Calculated properties

Calculations on CH2* on Rh(100) with optB88-vdW//rev-vdW-DF2 (remark: the same calculation in rev-vdW-DF2 missed its lab check) yield a formation energy referenced to gas-phase CH4 and H2 of 0.69 eV.